{"compound": "SrLaO2(O2)", "space_group": "Cm", "method": "DFT-r2SCAN", "mean atomic volume [Å^3/atom]": 17}
{"compound": "CdGe4Si4S", "space_group": "R3m", "method": "DFT-r2SCAN", "mean atomic volume [Å^3/atom]": 22}
{"compound": "RaThHg2Pb2", "space_group": "P-6m2", "method": "DFT-PBEsol", "mean atomic volume [Å^3/atom]": 32}
{"compound": "MgBe5As2Se3", "space_group": "Imm2", "method": "r2SCAN+rVV10", "mean atomic volume [Å^3/atom]": 17}